luzonite-type In₀.₇₅Ga₀.₂₅As (P4̄3m), valence-band holes; HSE06+SOC; thermopower at room temperature for a doping level of 1e+18 cm⁻³ 448 uV/K; thermopower at room temperature for a doping level of 1e+19 cm⁻³ 256 uV/K; thermopower at room temperature for a doping level of 1e+20 cm⁻³ 101 uV/K; thermopower at room temperature for a doping level of 1e+21 cm⁻³ 38 uV/K